With OFR2, we obtain for NV₃ (space group P6₃22) an electronic density of states near the Fermi level (within about 0.2 eV) of 1.125 states/eV per atom.
With SG4, we obtain for AgAl₄Y (space group Immm) an electronic density of states near the Fermi level (within about 0.2 eV) of 0.404 states/eV per atom.
Calculations on CoGeW (space group P6₃mc) (same cell size and shape as NbCoGe) with r2SCAN yield an electronic density of states near the Fermi level (within about 0.2 eV) of 0.682 states/eV per atom, a direction-averaged ω_p of 2.882 eV, a free-carrier plasma energy in the ab plane of 1.829 eV, a c-axis Drude plasma frequency of 4.270 eV, a ρ × λ (directional average) of 16.15 10⁻¹⁶ Ω m² and a basal-plane ρλ of 29.54 10⁻¹⁶ Ω m².
Calculations on PtCu (space group Pmmn) (on the lattice of PtPd) with vdW-DF-cx yield an electronic density of states near the Fermi level (within about 0.2 eV) of 0.953 states/eV per atom and a ⟨v_F⟩ of 3.314 10⁵ m/s.
Calculations on GePb₂Si (space group P3m1) with OFR2 yield an electronic density of states near the Fermi level (within about 0.2 eV) of 0.401 states/eV per atom.
Calculations on GeTi₅ (space group Cmmm) with LDA (VWN) yield an electronic density of states near the Fermi level (within about 0.2 eV) of 1.163 states/eV per atom.
Calculations on CaAuLiGe2 (space group I-4m2) with HISS+SOC yield an electronic density of states near the Fermi level (within about 0.2 eV) of 0.253 states/eV per atom.
Calculations on AuGeIn₂Sr (space group I4mm) (+0.5% [110] uniaxial strain) with r²SCAN+SOC yield an electronic density of states near the Fermi level (within about 0.2 eV) of 0.238 states/eV per atom, a total energy per atom referenced to zero strain of 0.146 meV/atom and a uniaxial stress (+ tensile, − compressive) of 0.385 GPa.
With PBEsol, we obtain for GaYZn (space group P6₃mc) (under 12 GPa) an electronic density of states near the Fermi level (within about 0.2 eV) of 0.159 states/eV per atom.
Calculations on Cd₃SeSn₂Te₄ (space group I4mm) with HSE06 yield an electronic density of states near the Fermi level (within about 0.2 eV) of 0.117 states/eV per atom.
Calculations on D019 Ti3In (space group P63/mmc) with r2SCAN yield an electronic density of states near the Fermi level (within about 0.2 eV) of 0.875 states/eV per atom.
With HSEsol+SOC, we obtain for CuGaMg (space group P-62m) an electronic density of states near the Fermi level (within about 0.2 eV) of 0.252 states/eV per atom.
Calculations on AsAu₂BBa (space group I4mm) with r²SCAN-L yield an electronic density of states near the Fermi level (within about 0.2 eV) of 0.309 states/eV per atom.
Calculations on Al₃MgZn₂ (space group Cmmm) with HSE06 yield an electronic density of states near the Fermi level (within about 0.2 eV) of 0.316 states/eV per atom, a polycrystalline shear modulus in the Voigt-Reuss-Hill approximation of 25.40 GPa, a polycrystalline Young's modulus (Hill) of 67.89 GPa, a ν_H of 0.336, a longitudinal sound velocity v_l (polycrystalline) of 5.162 km s⁻¹ and a polycrystalline transverse sound velocity of 2.563 km s⁻¹.
With HSE06, we obtain for CuMg₄Pd (space group I422) (remark: doubtful) an electronic density of states near the Fermi level (within about 0.2 eV) of 0.373 states/eV per atom.
Calculations on MgMnCo2 (space group P4/mmm) (-1.5% biaxial strain in the (001) plane) with r²SCAN+rVV10 yield an electronic density of states near the Fermi level (within about 0.2 eV) of 0.769 states/eV per atom, a ⟨v_F⟩ of 2.574 10⁵ m/s, a spin polarisation in the vicinity of the Fermi level of 2.29 %, a largest on-site spin moment of 2.509 μ_B, a total energy per atom referenced to zero strain of 3.981 meV/atom and an average in-plane normal stress (+ tensile, − compressive) of -3.625 GPa.
With PBEsol, we obtain for Al₂C₂Hf₃V (space group P3m1) (remark: doubtful: the average over energy may be far from the value at the Fermi level itself, and can even change the other way) an electronic density of states near the Fermi level (within about 0.2 eV) of 0.458 states/eV per atom.
With PBEsol, we obtain for Al₅Ni₄Ru (space group P4/mmm) an electronic density of states near the Fermi level (within about 0.2 eV) of 0.459 states/eV per atom, a polycrystalline shear modulus in the Voigt-Reuss-Hill approximation of 92.49 GPa, a polycrystalline Young's modulus (Hill) of 236.8 GPa, a second-order elastic constant C11 of 256.8 GPa, a second-order elastic constant C12 of 139.6 GPa and a second-order elastic constant C13 of 141.0 GPa.
With LDA, we obtain for iron tetranitride (space group P-1) (-3% biaxial strain in (001), no Poisson relaxation) an electronic density of states near the Fermi level (within about 0.2 eV) of 0.345 states/eV per atom, a spin polarisation in the vicinity of the Fermi level of -38.71 % and a largest on-site spin moment of 0.136 μ_B.
Calculations on CrRuTa₂ (space group Fm-3m) with r²SCAN+SOC yield an electronic density of states near the Fermi level (within about 0.2 eV) of 0.238 states/eV per atom.
With r2SCAN, we obtain for AlInLaSn (space group Pmmm) (remark: doubtful) an electronic density of states near the Fermi level (within about 0.2 eV) of 0.577 states/eV per atom and a ⟨v_F⟩ of 5.932 10⁵ m/s.
With PBEsol, we obtain for Nb2Os (space group P-3m1) an electronic density of states near the Fermi level (within about 0.2 eV) of 0.443 states/eV per atom.
Calculations on Ni2CuSn (space group I4/mmm) with rev-vdW-DF2 yield an electronic density of states near the Fermi level (within about 0.2 eV) of 0.604 states/eV per atom and a ⟨v_F⟩ of 5.066 10⁵ m/s.
Calculations on Gd₃OSc (space group Pm-3m) (under 1.5 GPa) with AM05+U (remark: not the ground state) yield an electronic density of states near the Fermi level (within about 0.2 eV) of 0.913 states/eV per atom, a spin polarisation in the vicinity of the Fermi level of -15.92 % and a largest on-site spin moment of 7.004 μ_B.